Simulation summary

[r²SCAN] halite-type AlN with dysprosium replacing 8.33% of the host cations, cell and ions relaxed to zero stress, single Al44Dy4N48 SQS cell (remark: the same calculation in r2SCAN+rVV10 missed its lab check): total energy difference with respect to the wurtzite phase = 396.1 meV per formula unit